DFT results

zinc-blende SiC (3C, F-43m) containing 7.6×10²⁰ P atoms/cm³ in place of 1.56% of the Si atoms, without spin-orbit coupling, periodic arrangement of neutral dopant atoms, undoped bulk r2SCAN cell dimensions
functional: LAK on r2SCAN geometries
remark: the same calculation in HSE06 missed its lab check
theoretical change in Eg with doping (host-like valence edge to host-like conduction edge): -0.034 eV

SnO2 (P42/mnm) with Hf on 2.08% of the Sn sites (5.7×10²⁰ cm⁻³), periodic array of neutral dopants, at the undoped r2SCAN lattice, no spin-orbit coupling
functional: LAK on r2SCAN geometries
remark: the same calculation in HSE06 missed its lab check
theoretical change in Eg with doping (host-like valence edge to host-like conduction edge): 0.074 eV

3C-SiC (F-43m) with Sn on 1.56% of the Si sites (7.6×10²⁰ cm⁻³), periodic array of neutral dopants, at the undoped r2SCAN lattice, no spin-orbit coupling
functional: r2SCAN
remark: the same calculation in HSE06 missed its lab check
theoretical change in Eg with doping (host-like valence edge to host-like conduction edge): -0.005 eV

Si3Ge (P-4m2) with B on 3.12% of the Ge sites (3.8×10²⁰ cm⁻³), ordered alloy, periodic array of neutral dopants, at the undoped r2SCAN lattice, no spin-orbit coupling
functional: r2SCAN
remark: the same calculation in HSE06 missed its lab check
theoretical change in Eg with doping (host-like valence edge to host-like conduction edge): 0.005 eV

ZnO (P63mc) at a doping level of 2.6×10²¹ cm⁻³ (6.25% substitution of Zn by Zr), without spin-orbit coupling, periodic arrangement of neutral dopant atoms, undoped bulk r2SCAN cell dimensions
functional: HSE06 on r2SCAN geometries
remark: this method missed its lab check
theoretical change in Eg with doping (host-like valence edge to host-like conduction edge): -0.527 eV

SnO2 (P42/mnm) with Cl on 1.56% of the O sites (8.6×10²⁰ cm⁻³), periodic array of neutral dopants, at the undoped r2SCAN lattice, site symmetry mm2, no spin-orbit coupling
functional: TASK on r2SCAN geometries
remark: the same calculation in HSE06 missed its lab check; another form is close in energy, and other methods may prefer it
theoretical change in Eg with doping (host-like valence edge to host-like conduction edge): -0.021 eV

bulk InAs (F-43m) in which 1.56% of the arsenic sites are occupied by selenium (impurity density 2.8×10²⁰ cm⁻³), periodically repeated neutral impurity, at the pure host's r2SCAN+rVV10 lattice constants, SOC not included
functional: TASK on r2SCAN geometries
remark: the same calculation in HSE06 missed its lab check
theoretical change in Eg with doping (host-like valence edge to host-like conduction edge): -0.015 eV

SiGe (F-43m) with P on 6.25% of the Ge sites (1.5×10²¹ cm⁻³), ordered alloy, periodic array of neutral dopants, at the undoped r2SCAN lattice, no spin-orbit coupling
functional: r2SCAN
remark: the same calculation in HSE06 missed its lab check
theoretical change in Eg with doping (host-like valence edge to host-like conduction edge): 0.006 eV

InAs (F-43m) with a substitutional cadmium concentration of 1.1×10²¹ cm⁻³ (6.25% of the indium sublattice), periodically repeated neutral impurity, at the pure host's r2SCAN+rVV10 lattice constants, SOC not included
functional: LAK on r2SCAN geometries
remark: the same calculation in HSE06 missed its lab check
theoretical change in Eg with doping (host-like valence edge to host-like conduction edge): -0.001 eV

crystalline Si3Ge (P-4m2) with 3.8×10²⁰ cm⁻³ of Ga impurities at 3.12% Ge-site occupancy, non-SOC calculation, ordered alloy host at its undoped r2SCAN lattice constants, periodic neutral impurity array
functional: r2SCAN
remark: the same calculation in HSE06 missed its lab check
theoretical change in Eg with doping (host-like valence edge to host-like conduction edge): -0.036 eV

InP (F-43m) with Mg on 6.25% of the In sites (1.2×10²¹ cm⁻³), periodic array of neutral dopants, at the undoped r2SCAN+rVV10 lattice, no spin-orbit coupling
functional: HSE06 on r2SCAN geometries
remark: this method missed its lab check
theoretical change in Eg with doping (host-like valence edge to host-like conduction edge): 0.085 eV

monoclinic β-Ga2O3 (C2/m) with 8.33% of the Ga atoms replaced by B (3.2×10²¹ cm⁻³), neutral dopant in a periodic supercell, site coordinated by 4 O, undoped r2SCAN lattice parameters, without SOC
functional: HSE06 on r2SCAN geometries
remark: this method missed its lab check; other states lie between the host-like edges
theoretical change in Eg with doping (host-like valence edge to host-like conduction edge): 0.158 eV

diamond-structure Si (Fd-3m) in which Al replaces 1.85% of the atoms (N_Al = 9.2×10²⁰ cm⁻³), without spin-orbit coupling, periodic arrangement of neutral dopant atoms, undoped bulk r2SCAN cell dimensions
functional: HSE06 on r2SCAN geometries
remark: this method missed its lab check
theoretical change in Eg with doping (host-like valence edge to host-like conduction edge): -0.145 eV

In2O3 (Ia-3) with Sc on 3.12% of the In sites (9.5×10²⁰ cm⁻³), periodic array of neutral dopants, site beside 6 O, at the undoped r2SCAN lattice, site symmetry 2, no spin-orbit coupling
functional: HSE06 on r2SCAN geometries
remark: this method missed its lab check; another form is close in energy, and other methods may prefer it
theoretical change in Eg with doping (host-like valence edge to host-like conduction edge): 0.092 eV

InGaZnO4 (R3m) with Si on 6.25% of the In sites (7.7×10²⁰ cm⁻³), crystal with Ga and Zn in separate layers, periodic array of neutral dopants, at the undoped r2SCAN lattice, no spin-orbit coupling
functional: LAK on r2SCAN geometries
remark: the same calculation in HSE06 missed its lab check
theoretical change in Eg with doping (host-like valence edge to host-like conduction edge): -0.079 eV

4H-SiC (P63mc) with P on 6.25% of the Si sites (3.0×10²¹ cm⁻³), periodic array of neutral dopants, site beside 4 C (quasi-cubic), at the undoped r2SCAN lattice, site symmetry 3m, no spin-orbit coupling
functional: r2SCAN
remark: the same calculation in HSE06 missed its lab check; another form is close in energy, and other methods may prefer it
theoretical change in Eg with doping (host-like valence edge to host-like conduction edge): -0.046 eV

P-doped 3C-SiC (F-43m) with 3.12% of the C sites substituted (1.5×10²¹ cm⁻³), without spin-orbit coupling, periodic arrangement of neutral dopant atoms, undoped bulk r2SCAN cell dimensions
functional: LAK on r2SCAN geometries
remark: the same calculation in HSE06 missed its lab check
theoretical change in Eg with doping (host-like valence edge to host-like conduction edge): -0.148 eV

crystalline Si3Ge (P-4m2) with 1.9×10²⁰ cm⁻³ of As impurities at 1.56% Ge-site occupancy, non-SOC calculation, ordered alloy host at its undoped r2SCAN lattice constants, periodic neutral impurity array
functional: TASK on r2SCAN geometries
remark: the same calculation in HSE06 missed its lab check
theoretical change in Eg with doping (host-like valence edge to host-like conduction edge): -0.042 eV

Pb-doped Si (Fd-3m, 3.12 at.% substitutional Pb, 1.5×10²¹ cm⁻³), without spin-orbit coupling, periodic arrangement of neutral dopant atoms, undoped bulk r2SCAN cell dimensions
functional: r2SCAN
remark: the same calculation in HSE06 missed its lab check; other states lie between the host-like edges
theoretical change in Eg with doping (host-like valence edge to host-like conduction edge): -0.121 eV

SnO2:Zr (P42/mnm, 3.12% of Sn sites, [Zr] = 8.6×10²⁰ cm⁻³), without spin-orbit coupling, periodic arrangement of neutral dopant atoms, undoped bulk r2SCAN cell dimensions
functional: LAK on r2SCAN geometries
remark: the same calculation in HSE06 missed its lab check
theoretical change in Eg with doping (host-like valence edge to host-like conduction edge): 0.134 eV

crystalline Si3Ge (P-4m2) with 2.5×10²⁰ cm⁻³ of Al impurities at 2.08% Ge-site occupancy, non-SOC calculation, ordered alloy host at its undoped r2SCAN lattice constants, periodic neutral impurity array
functional: TASK on r2SCAN geometries
remark: the same calculation in HSE06 missed its lab check
theoretical change in Eg with doping (host-like valence edge to host-like conduction edge): -0.030 eV

bulk InP (F-43m) in which 3.7% of the indium sites are occupied by magnesium (impurity density 7.3×10²⁰ cm⁻³), periodically repeated neutral impurity, at the pure host's r2SCAN+rVV10 lattice constants, SOC not included
functional: LAK on r2SCAN geometries
remark: the same calculation in HSE06 missed its lab check
theoretical change in Eg with doping (host-like valence edge to host-like conduction edge): 0.039 eV

4H-SiC (P63mc) with Al on 0.781% of the Si sites (3.8×10²⁰ cm⁻³), periodic array of neutral dopants, site beside 4 C (hexagonal), at the undoped r2SCAN lattice, site symmetry 3m, no spin-orbit coupling
functional: r2SCAN
remark: the same calculation in HSE06 missed its lab check; another form is close in energy, and other methods may prefer it
theoretical change in Eg with doping (host-like valence edge to host-like conduction edge): -0.041 eV

GaAs (F-43m) with a substitutional nitrogen concentration of 1.4×10²¹ cm⁻³ (6.25% of the arsenic sublattice), without spin-orbit coupling, periodic arrangement of neutral dopant atoms, undoped bulk r2SCAN cell dimensions
functional: HSE06 on r2SCAN geometries
remark: this method missed its lab check
theoretical change in Eg with doping (host-like valence edge to host-like conduction edge): -0.674 eV